Simulation summary

GGA-PBEsol run on La2AgCu, (110) film, about 8 Å thick, with Mg for the outermost Ag finished: calculated band gap = 0.00 eV